Computed values

Crystal & Symmetry & Case & Method & Result & observed \\
\hline
trigonal CGeSn2 & P3m1 & pressure: 8 GPa & LDA & atomic volume 18.6 A^3/atom & - \\
orthorhombic AlAs6B5 & Amm2 & pressure: 0.5 GPa & LDA & calculated electronic band gap 0.00 eV & - \\
BC8 carbon & - & - & non-SCC DFTB (tight binding) & calculated electronic band gap 5.15 eV & C (phase not stated): band gap 5.48 eV (0 K, indirect) \\
monoclinic As4CaNi4Sr & C2/m & - & PBEsol & cell length a 10.76 Å; cell length b 4.083 Å; unit-cell edge length c 8.164 Å; crystallographic density D_x 6.630 g/cc; average nearest-neighbor distance 2.497 Å; β (conventional cell) 112.4 degrees & - \\
Bi2RuTiO6 & P4/mmm & - & r2SCAN & net magnetization 0.05 Bohr magnetons per atom & - \\
trigonal CrCsO8S2 & P321 & - & PBE+U & largest atomic spin magnetic moment 2.870 Bohr magnetons & - \\
trigonal HSi & P-3m1 & - & GW (G0W0 from PBE) & calculated electronic band gap 3.00 eV & - \\
monoclinic BiHgIn2Mg2 & Pm & - & PBEsol & crystallographic density D_x 7.798 g/cc; average nearest-neighbor distance 3.042 Å; cell length a 6.643 Å; cell length b 4.417 Å; unit-cell edge length c 10.01 Å; β (conventional cell) 94.34 degrees & - \\